| crystal | symmetry | system | theory | surface energy [J/m2] |
|---|---|---|---|---|
| thorium gold silicide ThAuSi | P-6m2 | (10-11) slab | r2SCAN+rVV10 | 1.48 |
| barium gold phosphide BaAuP | Cmcm | (1 1 0) slab | r2SCAN+rVV10 | 0.67 |
| cesium iridium gallium silicide CsIr2GaSi | I4mm | (0 0 1) slab, alt. termination | DFT-PBE | 0.36 |
| YH3 | P63/mmc | (0001) surface | r2SCAN+rVV10 | 0.73 |